Computed values

| formula | space group | theory | C33 [GPa] | C44 [GPa] | C66 [GPa] | expt. |
|---|---|---|---|---|---|---|
| CaGeO3 perovskite | Pnma | vdW-DF3-opt2 | 306 | 117 | 135 | - |
| cubic Fe2Ca3Si3O12 | #230 | vdW-DF2 | 236 | 70.4 | 70.4 | C44 = 85 GPa (andradite, garnet, single crystal, 298 K, 96 mol% andradite) |